amorphous Al2O3 surface with an OH density of 7.2 nm⁻², reaction O-H* + Mo(MeCp)(CO)2(NO) → O-Mo(CO)2(NO)* + MeCpH (Mo(MeCp)(CO)2(NO) = dicarbonyl(methylcyclopentadienyl)(nitrosyl)molybdenum) at a full inhibitor layer of acetic acid (bound by AcOH + OH* → C2H3O2* + H2O; 5.4 per nm²), 1.11 nm² cell, gas at 10 Pa / transition-state theory on HSE06-D3(BJ)//r2SCAN+rVV10 (remark: not checked against measurements; one patch of a glass that a learned potential made; the reference layer relaxed to a lower form; the slab has a lower form; with estimated vibrations) / log₁₀ of the net reaction rate per surface site (s⁻¹) at 150 °C, side reactions ignored: -33.3 / log₁₀ of the net reaction rate per surface site (s⁻¹) at 250 °C, side reactions ignored: -27.4 / log₁₀ of the net reaction rate per surface site (s⁻¹) at 350 °C, side reactions ignored: -23.3
gas-phase ion-pair process e⁻ + RhH(OAc)2 → RhH(OAc)⁺ + OAc⁻ + e⁻ / r2SCAN-D4//ωB97X-D3(BJ) (remark: not checked against measurements) / thermochemical threshold at 0 K: 8.94 eV
gas-phase reaction Os(CO)3 → Os(CO)2 + CO / ωB97M-V//PBE0-D3(BJ) (remark: this method missed its lab check; unsure, as CCSD(T) disagrees; spin-orbit coupling is treated only roughly; a ground state's spin is unsure) / bond dissociation energy at 298 K (as an enthalpy): 166.6 kJ mol⁻¹ / Gibbs free energy of reaction at 298 K and 1 bar: 128 kJ mol⁻¹ / Gibbs free energy of reaction at 500 K and 1 bar: 101 kJ mol⁻¹ / Gibbs free energy of reaction at 700 K and 1 bar: 75 kJ mol⁻¹
amorphous phase of In-Ga-Zn-O with 1:1:4 cation stoichiometry, O atom (bonded to 4 Zn at 1.93 to 2.03 Å), defect-free, quenched sample 2 / r2SCAN meta-GGA (remark: such values missed their lab check; a learned potential made the glass) / ¹⁷O quadrupolar coupling constant C_Q: 2.38 MHz / EFG asymmetry parameter η: 0.25
MgO (Fm-3m), As on O's site, charge -1 / r2SCAN + T-matrix (remark: not checked against measurements; the defect's scattering is probably a little low; a weak resonance can come from the cell's size) / phonon frequency at the scattering resonance: 4.7 THz
gas-phase reaction Sc(NMe2)3 + NH3 → Sc(NH2)(NMe2)2 + HNMe2 / ωB97M-V//PBE0-D3(BJ) (remark: not checked against measurements) / enthalpy change of the reaction at 298 K: -4.1 kJ mol⁻¹ / Gibbs free energy of reaction at 298 K and 1 bar: -13 kJ mol⁻¹ / Gibbs free energy of reaction at 500 K and 1 bar: -21 kJ mol⁻¹ / Gibbs free energy of reaction at 700 K and 1 bar: -29 kJ mol⁻¹
wurtzite GaN (P63mc), interstitial Ru, net spin 1 μB at charge +1 and 0 μB at charge 0, in a metastable form at charge 0 / HISS (remark: one charge is never the lowest (negative U); a lower electronic state was found; such values missed their lab check) / structural relaxation energy of the q = +1 state from the atomic positions of the q = 0 state: 1.38 eV / Huang–Rhys factor in charge state +1, starting from the geometry of charge state 0: 62 / accepting-mode phonon energy ħΩ for charge state +1, along the +1/0 configuration coordinate: 20 meV / structural relaxation energy of the q = 0 state from the atomic positions of the q = +1 state: 1.23 eV / Huang–Rhys factor in charge state 0, starting from the geometry of charge state +1: 58 / accepting-mode phonon energy ħΩ for charge state 0, along the +1/0 configuration coordinate: 19 meV
gas-phase dissociation InMe2(NSi2H6) → InMe2 + NSi2H6 / B2GP-PLYP-D3(BJ)//ωB97X-D3(BJ) (remark: not checked against measurements) / BDE at 0 K: 3.82 eV